First-principles data

- MgO, H(i)-N(O), charge +1, Cs but nearly C3v symmetry, local vibrational mode: the 2nd highest of 3, a bend or wag of H across its bond to N: PBEsol at r2SCAN's lattice mode frequency (harmonic) 1197 1/cm
- clean m-HfO2(001), C atom (bonded to O, and to O and Hf of the surface) of intact adsorbed CO, θ = 0.95 nm⁻²: r2SCAN on r2SCAN+rVV10 geometries (remark: the surface is metastable, as it has a lower form; a bond of the surface opens) Bader charge on C in the ground state 1.19 e
- bare tetragonal SrTiO3(001), TiO2-ended, ordered monolayer of the amine C18H39N (R-NH2 → RNH2*, R = octadecyl), packing density 3.3 molecules/nm², 1 per supercell: r2SCAN+rVV10 on rev-vdW-DF2 geometries (remark: this kind of calculation missed its lab check; such changes were mostly too negative) work function shift ΔΦ on coating (vacuum-level step, excluding band bending) -2.09 eV
- bare TiO2 anatase (101) surface, C atom (bonded to 3 H and N; one of 2 alike) of intact adsorbed SiMe3(NMe2), θ = 0.86 nm⁻²: r2SCAN ΔSCF on r2SCAN+rVV10 geometries (remark: not checked against measurements) C 1s core-level shift (CLS) from the C site with 3 H and one N as nearest neighbors in an isolated DMATMS molecule -0.59 eV, initial-state C 1s CLS (ref.: C bonded to 3 H and N in gas-phase DMATMS) 0.78 eV, final-state contribution to the C 1s core-level shift relative to C bonded to 3 H and N in gas-phase SiMe3(NMe2) -1.37 eV
- reaction CH3OH* → CH3* + OH* on Ru(0001) precovered with 1.3 cod per nm², 1.59 nm² cell, cod: 1,5-cyclooctadiene: optB88-vdW//rev-vdW-DF2 (remark: not checked against measurements) reaction energy at infinite separation of the adsorbed species -0.55 eV
- clean m-ZrO2(-111), surface O atom (bonded to W of the adsorbate; 2.3 Å above the adsorbate-free surface's top heavy atom) beside the adsorbed product of the step WF5* → WF4* + F* (earlier: WF6 dissociates at its bond to F), θ = 0.75 nm⁻²: r2SCAN on r2SCAN+rVV10 geometries (remark: the product may have lower forms) Bader charge on O in the ground state -0.75 e, O Bader charge (core-hole state, incl. hole charge) -0.47 e
- amorphous SiO2 of low density, reaction Si-O + NH3 → Si-NH2 + H-O of one molecule with one Si-O bond, mean over 3 typical bonds: PBE0-D3(BJ) on r2SCAN+rVV10 geometries (remark: the same calculation in r2SCAN+rVV10 missed its lab check on reaction energies; the glass is a bond-switching model) ΔEr with respect to the isolated gas molecule and the empty glass host (exothermic if < 0) 0.86 eV
- GaAlAs2:C (P-4m2, [C] = 6.8×10²⁰ cm⁻³, 3.12% of As sites), chemically ordered alloy, periodic neutral impurities, r2SCAN lattice of the undoped host, spin-orbit coupling neglected: HSE06 on r2SCAN geometries (remark: not checked against measurements) valence band maximum minus Fermi energy for the pristine crystal with an equal number of holes in the rigid-band picture 0.188 eV, electronic density of states at EF from the undoped band structure, held rigid with the same number of valence band holes 5.7e+21 per eV per cm³